First-principles data

Lu2MgS4 [I-42d] by HSE06@PBE => calculated lowest direct band-gap energy E_dir 3.435 eV
HgSSeZn [R3m], -1.5% (0001) biaxial strain by HSE06@PBE => calculated lowest direct band-gap energy E_dir 1.210 eV
Os2P2NCl [Pc] by HSE06@PBE => calculated lowest direct band-gap energy E_dir 1.146 eV
Rb2SeCl3I3 [R3m], at 4 GPa by PBE+D3(BJ) => calculated lowest direct band-gap energy E_dir 0.959 eV